compound  space group  system  theory  result
bixbyite In$_2$O$_3$  -  nearest-neighbor Mg$_\text{In}$–Zn$_\text{In}$ pair  r²SCAN  metastable E(0/-) - E$_{VBM}$ 0.90 eV; metastable E(-/2-) - E$_{VBM}$ 0.95 eV
AgMg$_2$InSe$_4$  I$\bar{4}$2m  neutral V$_\text{In}$ center, In-rich  r2SCAN+rVV10  unrelaxed defect formation energy 5.24 eV; net moment change 1 μ_B